Simulation summary

[GGA-PBE] LiB2C4 (space group Cmmm), neutral B vacancy, 28-atom cell: average displacement of first-nearest-neighbor atoms away from the defect site = 0.113 Å, greatest distance moved by any host atom = 0.217 Å
[GGA-PBE] Mg4SnSi3N8 (space group C2), neutral Mg vacancy (site 3 of 3), 32-atom cell: average displacement of first-nearest-neighbor atoms away from the defect site = 0.092 Å, greatest distance moved by any host atom = 0.140 Å
[GGA-PBE] cubic trivanadium silicide, neutral Si-on-vanadium antisite (Si_V), periodic cell with 32 atoms: average displacement of first-nearest-neighbor atoms away from the defect site = 0.024 Å, greatest distance moved by any host atom = 0.089 Å
[GGA-PBE] hexagonal pentaniobium trisilicide, neutral Si monovacancy (VSi), periodic cell with 32 atoms: average displacement of first-nearest-neighbor atoms away from the defect site = 0.007 Å, greatest distance moved by any host atom = 0.270 Å